SiMe3(NHSiMe3) adsorbed on amorphous SiO2 with 4.1 OH per nm², coverage 0.69 per nm², intact by r2SCAN+rVV10 (remark: this method missed its lab check; one small patch, and a learned potential made the glass; the surface is metastable, as it has a lower form) => E_slab+ads − E_slab − E_ads,free -1.00 eV